V_O with 2 added H near the a-HfO$_{2}$/a-SiO$_{2}$ interface, d$_{int}$ = 2.7 Å (in a-HfO$_{2}$, from interface #1) by TASK (remark: one site in one model; a metastable level in HSE06; the same calculation in HSE06 missed its lab check) => ε(+1/0) − E$_{VBM}$, a-HfO$_{2}$ 1.69 eV, ε(-1/-2) − E$_{VBM}$, a-HfO$_{2}$ 4.31 eV